{"formula": "IrNiIn4", "sg": "P4/mmm", "case": "on the lattice of IrNiSn4", "xc": "HISS", "remark": "without LO-TO splitting", "highest-frequency Γ mode without LO–TO splitting [1/cm]": 184}
{"formula": "Sb4Se4Br3Cl", "sg": "Cm", "xc": "HISS", "calculated band gap [eV]": 1.5}
{"formula": "Nb3IrPt2", "sg": "P4/mmm", "xc": "PET-OMat-S (machine-learned potential)", "formation energy per atom [eV per atom]": -0.6}
{"formula": "Al7As6Sb", "sg": "R3m", "xc": "DFT (LDA)", "calculated minimum direct band gap [eV]": 0.743}
{"formula": "Fe3GaSi2", "sg": "P6/mmm", "case": "-1.6% equibiaxial strain in (0001)", "xc": "DFT (LDA)", "calculated band gap [eV]": 0.0}
{"formula": "SiPtO4", "sg": "I41md", "xc": "SevenNet-l3i5 (machine-learned potential)", "average volume per atom [Å³/atom]": 10}
{"formula": "LiNi2Ge", "sg": "Immm", "xc": "DFT-PBEsol", "density of states within about 0.4 eV of the Fermi energy [states/eV per atom]": 0.583, "highest Gamma-point phonon wavenumber of the calculated cell [1/cm]": 475.6}
{"formula": "Cs3NaMoWO8", "sg": "P3m1", "case": "-0.5% equibiaxial strain in (0001)", "xc": "DFT-PBEsol", "low-frequency dielectric constant": 9}
{"formula": "MoAl", "sg": "Pmma", "xc": "DFT (LDA)", "density of states within about 0.2 eV of the Fermi energy [states/eV per atom]": 0.576, "mean Fermi velocity ⟨vF⟩ [10⁵ m/s]": 5.351}
{"formula": "ordered Ga0.125Al0.875N", "sg": "Cmmm", "case": "+2% (001) biaxial strain, out-of-plane dimension fixed", "xc": "MS-PBEl", "calculated minimum direct band gap [eV]": 3.844}
{"formula": "TaRhRu2", "sg": "I-4m2", "xc": "DFT (LDA)", "density of states within about 0.2 eV of the Fermi energy [states/eV per atom]": 0.887, "mean Fermi velocity ⟨vF⟩ [10⁵ m/s]": 4.193}
{"formula": "Cs2SrHgCl6", "sg": "Fm-3m", "xc": "DFT (LDA)", "direction-averaged hole mass mh (harmonic mean) [m0]": 0.786}
{"formula": "NaScS2", "sg": "R3m", "xc": "MS2", "direction-averaged hole mass mh (harmonic mean) [m0]": 0.555}
{"formula": "Cs2Na3AgF6", "sg": "C2", "xc": "DFT-PBEsol", "bulk modulus B0 [GPa]": 37}
{"formula": "Sn2Ge4SiC", "sg": "Fmm2", "case": "+2.4% [001] uniaxial strain", "xc": "AM05", "density of states within about 0.2 eV of the Fermi energy [states/eV per atom]": 0.061, "strain energy [meV per atom]": 3.510, "σ (uniaxial, tension positive) [GPa]": 2.161}
{"formula": "CaMgSeS", "sg": "Amm2", "case": "-2.4% [010] uniaxial strain", "xc": "DFT-r2SCAN", "strain energy [meV per atom]": 2.992, "σ (uniaxial, tension positive) [GPa]": -1.697}